DFT results

formula	symmetry	case	functional	calculated band gap Eg [eV]	lab value
Mg₃Sc₄Hf (110)	P4/mmm	film thickness 4.5 Å	optB88-vdW	0.00	-
Sr₂Pd (100)	I4/mcm	film thickness 14.9 Å	HISS	0.00	-
CaO₃	-	(010)-cut slab, thickness t ≈ 9 Å	HSE06 hybrid DFT	4.75	-
CdCN2	C2/m	-	B1WC	3.56	-
ZrTaN₃ (100)	Pnma	film thickness 8.6 Å	HSE06 hybrid DFT	1.54	-
IrB	-	(11-20) film, about 14 Å thick, with Ni for the outermost Ir	HSE06 hybrid DFT	0.00	-
KSnH (100)	Ama2	film thickness 11.7 Å	sX-LDA	0.27	-
Ni₃Au₂In₂ (0001)	R3̄m	film thickness 13.3 Å	DFT-LDA	0.00	-
CaPtSn (101̄0)	P6̄2m	film thickness 12.7 Å	HSE12s	0.00	-
Ti₂MoAl (110)	P4/mmm	film thickness 6.8 Å	HSEsol+SOC	0.00	-
Hf3Ti2In	Cmmm	(010) surface, 6.6 Å film	DFT-LDA	0.00	-
YScSb (100)	P4/nmm	film thickness 10.7 Å	r²SCAN+SOC	0.00	-
RhPd₂In₆	P3̄m1	-	MGGAC	0.00	-
BaSrRhO3	C2/m	(100) surface, 6.5 Å film	HSE06 hybrid DFT	0.00	-
In₅As₂Sb₃ (100)	C2/m	film thickness 11.9 Å	HSE12s	0.00	bulk InAs0.4Sb0.6 (alloy, F-43m): optical gap = 0.1 eV (298 K, approximate composition of gap minimum; may be raised by Moss-Burstein shift, optical absorption)
Zr₂B	C2/m	-	HSE06 hybrid DFT	0.00	-
TiV₂Ru	F4̄3m	-	vdW-DF-cx	0.00	-
BaO₂	Immm	-	HSE06 hybrid DFT	4.01	-
Mg₂Hf₂Ti (110)	I4/mmm	film thickness 6.4 Å	HSE06 hybrid DFT	0.00	-
Ta2VMo3	P4/mmm	(101) surface, 9.0 Å film	BEEF-vdW	0.00	-
ZnS	C222	-	HSE06+D3(BJ)	2.54	ZnS (sphalerite, F-43m): band gap = 3.54 eV (298 K)
Ba₂Pd₂Se₃S	Pm	-	HSE06 hybrid DFT	1.21	-
Sr₄MgZnSb₄	Cm	-	DD-PBE0	0.95	-
Ir₄Ni₅	I4/mmm	-	r²SCAN-L	0.00	-